single Ag adatom at an A step (with a square microfacet) of Cu(111); transition-state theory on PBEsol with r2SCAN+rVV10's prefactor (remark: the same calculation in r2SCAN+rVV10 missed its lab check on barriers); hop frequency per pathway along the bottom of the step at 25 °C 3.4e+08 s⁻¹; hop frequency per pathway along the bottom of the step at 100 °C 2e+09 s⁻¹; hop frequency per pathway along the bottom of the step at 250 °C 1.5e+10 s⁻¹; hop frequency per pathway along the bottom of the step at 400 °C 4.7e+10 s⁻¹
dissociation of SiHI3* into SiI3* and H* on Si-terminated hexagonal MoSi2(10-11); harmonic transition-state theory on RPBE//rev-vdW-DF2 (remark: the saddle is mainly another motion than the bond's breaking; further bonds break past the saddle; the reactant is unbound in this method, so this means little); lg(k_fwd/s⁻¹) at 200 °C 9.4; lg(k_fwd/s⁻¹) at 300 °C 10.0; lg(k_fwd/s⁻¹) at 400 °C 10.4
O adatom on the Si-terminated ZrSi2(021) surface, c < a < b, 1.6 O nm⁻², lowest-energy position; RPBE on rescaled rev-vdW-DF2 geometries (remark: the same calculation in rev-vdW-DF2 missed its lab check on pure metals); oxygen chemisorption energy (gas reference: H2O minus H2, exothermic negative) -1.08 eV
amorphous Zn2SiO4 with one added Rh atom, charge state 0, averaged over cells; r2SCAN+rVV10 on r2SCAN geometries (remark: not checked against measurements; a learned potential made the glass; a lower path may be missing; the glass settles at the lowest site, which raises the barrier); diffusion barrier for 10 Å of travel starting at the global-minimum site 2.08 eV
β-Si3N4(0001) with surface group densities of 6.0 nm⁻² for NH2 and 6.0 nm⁻² for NH, etch step (*N)2(*NH)Si(SH) + HF(g) → (*N)2SiF(SH) + *NH2 (HF breaking the Si-N back bond (to *NH)), in-plane cell area of 1.50 nm²; r2SCAN+rVV10 (remark: the path runs on past a lower adduct); outward supercell dipole with surface-bound products minus that of the starting surface -0.24 e Å
CH3CH(CH3)NH2 adsorbed on Co/Si-terminated CoSi2(110); rev-vdW-DF2; shortest N-Co distance (adsorbate N, surface Co) 2.08 Å; maximum C-C bond length within the adsorbate 1.53 Å; intra-adsorbate C–N bond length 1.50 Å
substitutional chlorine impurity (Cl_O) in an amorphous oxide of Ga and Zn in the atomic ratio 1:5, per-site values, averaged; DD-PBE0 (remark: a learned potential made the glass; not checked against measurements); ΔE_rxn of O vacancy filling (½Cl2 reference, charge 0 → +1, EF = EC, negative when favored) -1.43 eV; ΔE_rxn of O vacancy filling (½Cl2 reference, charge +2 → +1, EF = EC, negative when favored) -3.30 eV
cristobalite-like germanium diselenide (#122), Ni at the Ge position; DFT-HSE06 (remark: a charge may not be stable; a further charge may be stable; this method missed its lab check); upper limit of the stable charge-state range 1 e
amorphous CaMgSi2O6, reaction Mg-O + HF → Mg-F + H-O of one molecule with one Mg-O bond, at one 1.91 Å bond picked for a low product, with the attacked Mg bonded to 5 O, and the leaving O to 1 Si, 1 Mg and 1 Ca at angles of 98° and 123° to the bond; PBE0-D3(BJ) on r2SCAN+rVV10 geometries (remark: the same calculation in r2SCAN+rVV10 missed its lab check on reaction energies; a learned potential made the glass; other bonds change too; the search is unsure in glasses with a metal; the molecule falls apart with no barrier; the attacked bond doesn't fully break); energy of the product minus that of the free molecule plus the empty glass -1.64 eV
α-AlF3(11-20) slab, ligand transfer F* + Si(CH3)4 → CH3* + SiF(CH3)3, which hands CH3 to a top Al atom (originally bonded to 5 F), cell area 1.39 nm²; ωB97M-V//r2SCAN+rVV10 (remark: r2SCAN+rVV10 missed its lab check on barriers; a more strongly bound state lies off this path); effective barrier including desorption, defined as the largest rise from any state to a later state 1.07 eV
CHCHCHCHCCC adsorbed on Mo(110) precovered with 10.7 O per nm², 1.12 nm² cell; rev-vdW-DF2 (remark: the layer rearranges into a higher form than its reference, and a lower one may exist; the layer has a lower arrangement that the search missed); shortest C-Mo distance (adsorbate C, surface Mo) 2.01 Å; maximum C-C bond length within the adsorbate 1.44 Å
the reaction Rh(cod)(Cp)* → Rh(cod)* + (Cp)* on Rh(111) precovered with 7.6 O per nm², 1.57 nm² cell, cod: 1,5-cyclooctadiene; harmonic transition-state theory on optB88-vdW//rev-vdW-DF2 (remark: the same calculation in rev-vdW-DF2 missed its lab check on clean surfaces' barriers; the layer has a lower arrangement that the search missed; the search may have missed a lower arrangement of the layer; the path may rise further; any barrier to entering the layer is left out; only an estimate, as no saddle converged; may be too fast, as any rise to the separated fragments isn't counted); log10 of the reactive sticking coefficient at 300 °C, neglecting site blocking by the layer 0.0
gas-phase reaction between TiCl4 and GeH2 yielding the insertion product Ti(GeH2Cl)Cl3; CCSD(T)//ωB97X-D3(BJ) (remark: the same calculation in ωB97M-V missed its lab check on transition metals' reaction enthalpies; the bond is only partly broken in the product); reaction enthalpy ΔHr (298 K) -95.0 kJ/mol
Ruddlesden-Popper Sr5Zr4O13, stress-free, space group Cmc21, the ideal Ruddlesden-Popper cell's axes a ≤ b; DFT (LDA) (remark: this method missed its lab check); unit-cell dimension a 4.064 Å; b-axis length 4.064 Å; lattice parameter c 36.774 Å; V_cell/Z 303.63 Å3
Ge(100)-(2×1):H,SH (one of each per dimer, SH at the same end of every dimer in a row), band of the skeletal bend at Hf bonded to three N and S (mixed with the skeletal bend at N bonded to two C and Hf; torsion of CH3 bonded to N; one mode per cell) at the reacting site after the step S-H* + Hf(NMe2)4 → S-Hf(NMe2)3* + HNMe2, simulation cell of 1.3 nm²; r2SCAN+rVV10 (remark: not checked against measurements; the product may have lower forms); IR intensity per cell with the field normal to the surface 17 km/mol
monoclinic HfO2 (P21/c), Mg on Hf's site next to Ta on Hf's site, in its lowest form at each charge; DD-r2SCAN (remark: the supercell may bias an open shell's anisotropy; not checked against measurements); lowest principal value of the elastic dipole tensor for q = -2, EF = E_VBM (positive = expansive) -6.5 eV; elastic dipole P_mid (intermediate eigenvalue, positive for outward expansion of the crystal), charge -2, EF = VBM -1.1 eV; highest principal component of the elastic dipole tensor, P_max (charge state -2, Fermi level at the valence band maximum, positive for expansion of the host) 6.2 eV
α-In2Se3-prototype monolayer AlInSe2Te (top to bottom Se-In-Te-Al-Se), reversed polarity (4-fold metal at top), cell clamped to the polar one (4-fold metal at bottom); r2SCAN+rVV10 (remark: not checked against measurements); Al-Se distance for Al with 6 neighbors 2.57 Å; Al-Te distance for Al with 6 neighbors 2.86 Å; In-Se distance for In with 4 neighbors 2.63 Å; In-Te distance for In with 4 neighbors 2.72 Å
amorphous Ga-Zn-O with Ga:Zn = 1:2, Ga atom (bonded to 4 O at 1.83 to 1.88 Å) (the lower in coupling of 2 such), defect-free, melt-quenched sample 6; LAK on r2SCAN geometries (remark: such values missed their lab check; a learned potential made the glass); ⁷¹Ga quadrupolar coupling constant C_Q -12.6 MHz
wurtzite gallium nitride (#186), F–Mn defect pair (F_N–Mn_Ga), charge -1, spin 5/2, about C1 symmetry, nucleus: F with 2 Ga at 1.88 to 2.13 Å and 1 Mn at 2.09 Å, part of the defect, 2.09 Å from the atom with the most spin; DD-PBE0 on HSE06 geometries; isotropic ¹⁹F hyperfine coupling constant 86.4 MHz; ¹⁹F dipolar hyperfine coupling T (A∥ = A_iso + 2T) 9.41 MHz; net spin within the atom's Voronoi cell 0.063 electrons
free-standing GeO2(110) thin film (rutile, P42/mnm, 6 cation layers), 2x1 cell, bare film, Y-doped at 2 Ge sites with 1 O vacancy, cell area 36 Å², dopants in the 2nd cation layer; r2SCAN+rVV10 (remark: not checked against measurements); solution energy (taking up bixbyite Y2O3 and giving off rutile GeO2) 1.251 eV per Y; E_vac offset change vs. undoped film (dopant-side face − far face) -0.46 eV
inward diffusion of O at the Si-terminated MnP-type RhSi(011) surface, axes b < a < c, the most weakly bound atom of an adsorbed layer of 5.1 O atoms/nm² (4 per cell), with the others left on the surface, from its most stable site on the surface to that up to 2.15 Å deep; BEEF-vdW + harmonic transition-state theory on rescaled rev-vdW-DF2 geometries and vibrations (remark: not checked against measurements; metastable, as a structure with a displaced host atom lies lower; the saddle leads to a state with a displaced host atom); log10 of the rate coefficient in 1/s at 200 °C -6.1; log10 of the rate coefficient in 1/s at 300 °C -2.8; log10 of the rate coefficient in 1/s at 400 °C -0.5
intermediate in the aqueous cleavage of the Si-C bond of Si(OH)3-CH2Si(OH)3 (a cluster model of SiC or SiCO) by F⁻, 3 further explicit waters, etchant at 1 mol/L, associative path; at this point: adduct; ωB97M-V/SMD//B3LYP-D4; Si–C(leaving group) Wiberg bond index 0.72; q_IAO(central Si) 1.82 e; IAO-derived partial atomic charge on the C being displaced -1.18 e; Wiberg bond index of the newly formed Si–F bond 0.42
cubic gallium phosphide, O–O defect pair (O_P–O_P), charge +2, C2v symmetry, local vibrational mode: the 2nd highest of 6 found about its light atoms, shared by the defect's O and O; DFT-r2SCAN; vibrational frequency in the harmonic approximation 427 1/cm; vibrational wavenumber in the harmonic approximation using a cell with 64 sites and a single k point 427 1/cm; harmonic mode frequency ω (¹⁸O/¹⁸O defect instead of ¹⁶O/¹⁶O) 410 1/cm
C (carbon) (#227), Mg–H defect pair (Mg_C–H_i), Cs geometry, charge q = -1; DFT-r2SCAN (remark: may depend on the cell's size and k-points); H-C bond distance at the defect site 1.028 Å; Mg-H bond distance at the defect site 1.558 Å; total spin moment m_spin 0 Bohr magnetons
zinc-blende gallium antimonide (#216), Al interstitial defect, charge state +1, free-carrier scattering neglected, defect concentration 1 × 10²⁰ cm⁻³; r2SCAN + T-matrix and Boltzmann transport (remark: this method missed its lab check on dopants that give free carriers; the defect's scattering is probably a little low); average phonon-defect scattering rate at 0.5 THz 0.063 ns⁻¹; average phonon-defect scattering rate at 1 THz 2.1 ns⁻¹; average phonon-defect scattering rate at 1.5 THz 56 ns⁻¹; average phonon-defect scattering rate at 2 THz 54 ns⁻¹; average phonon-defect scattering rate at 3 THz 100 ns⁻¹
gaseous TaF4(NHtBu), name: (tert-butylamido)tetrafluorotantalum; G0W0@ωB97X-D3(BJ)//ωB97X-D3(BJ) (remark: not checked against measurements); vertical ionization energy from occupied level 25 (counted from the HOMO, degenerate levels as one) 28.1 eV; vertical ionization energy from occupied level 26 (counted from the HOMO, degenerate levels as one) 35.8 eV; vertical ionization energy from occupied level 27 (counted from the HOMO, degenerate levels as one) 36.5 eV
TiAlN2 (I41/amd), Cr on Al's site, an ordered alloy; RPBE on r2SCAN geometries (remark: not checked against measurements); solution energy of Cr relative to bulk Cr and bulk Al 0.79 eV
P4mm PbTiO3(001) ferroelectric capacitor with SrO-terminated SrRuO3(001) top and bottom electrodes in short circuit, 17 cation planes thick, ending in TiO2, cubic perovskite SrRuO3 strained to fit the film, abrupt single-domain model, with Nb in place of all the outermost cations at its top interface, polarized away from the top interface, reached by spontaneous reversal from the opposite polarity; r2SCAN+rVV10 (remark: not checked against measurements; sensitive to the k-mesh; carriers spilled into the film in r2SCAN+rVV10, so barriers and fields reflect a pinned band edge, not the interface; electrons in the film probably pin an interface's barrier; sensitive to spin in the reference capacitor; a band edge is near the Fermi level in r2SCAN+rVV10, so carriers may spill into the film in the reference capacitor); shift of the top interface's electron barrier from the stoichiometric interface's (with the stoichiometric capacitor polarized the opposite way) 0.30 eV
InGaZnO4 (IGZO), lattice O atom given an initial recoil energy, layered Ga/Zn-ordered phase, b < a < c, coordinated to 1 Ga + 3 In, 182 atoms, T = 0 K, direction about 3° from [010] at 43° to the closest bond, passing 0.2 Å from the O atom 3.3 Å along the path, one run at 15.7 eV recoil; RPBE on r2SCAN geometries (remark: not checked against measurements; may depend on the k-points and the cell's size); stored defect energy after relaxation 5.62 eV
zinc-blende gallium arsenide (#216), Ga–vacancy defect pair (Ga_As–V_As), spin state with total moment 1 μB for defect charge 0 and 0 μB for defect charge -1, metastable form of the defect at charge -1; HISS (remark: such barriers missed their lab check, and real ones can be far lower); classical barrier to electron trapping by the defect in charge state 0, from configuration-coordinate curves 0.67 eV; Marcus barrier height for electron trapping at the defect with charge 0 0.53 eV; Marcus barrier for valence-band hole capture by the -1 charge state 0.17 eV
the reaction CH3NC(CH3)NCH2* → CH3NC(CH2)NCH2* + H* on Al/Cu-terminated η2-CuAl(001) (axes b < c < a); optB88-vdW//rev-vdW-DF2 (remark: not checked against measurements); energy of reaction with all species adsorbed separately 0.72 eV
surface reaction HCO_ads → CO_ads + H_ads on Ti5Si3(0001), Si/Ti termination; harmonic transition-state theory on rev-vdW-DF2 (remark: this method missed its lab check on barriers; the program warned about an electronic state); lg(k_fwd/s⁻¹) at 200 °C 2.9; lg(k_fwd/s⁻¹) at 300 °C 4.7; lg(k_fwd/s⁻¹) at 400 °C 6.1; base-10 logarithm of the per-site reverse rate constant in s⁻¹ at 300 °C and unit coverages -1.0